{"formula": "Pa₂ZnAl₃", "sg": "P6₃/mmc", "xc": "r²SCAN", "net magnetization [T]": 0.12, "spin polarization at EF [%]": 27}
{"formula": "Rb2PdCl4", "sg": "P4/mmm", "xc": "r²SCAN+rVV10", "average volume per atom [Å³ per atom]": 31.4}
{"formula": "Y₅BiSb₄", "sg": "R3̄m", "xc": "r²SCAN+rVV10", "modulus of rigidity (G) [GPa]": 40.0, "elastic modulus [GPa]": 99.6, "Poisson's ratio": 0.24, "mass per unit volume [g/cm³]": 6.34, "bulk modulus (K) [GPa]": 64.7, "universal anisotropy index A^U": 1.1}
{"formula": "CuAg₃Au₄", "sg": "I4/mmm", "xc": "r²SCAN", "R at λ = 450 nm [%]": 44, "R at λ = 550 nm [%]": 72, "R at λ = 633 nm [%]": 89, "R at λ = 650 nm [%]": 91}